Simulation summary

crystal	space group	system	theory	E_sol(N_C) [eV]	ΔH_sol(N on C site) at saturation [eV]	change in supercell volume on replacing one carbon atom with nitrogen [Å^3]
Hf4NbC5	R-3m	dilute N solute	r2SCAN meta-GGA	-2.48	-0.23	-1.7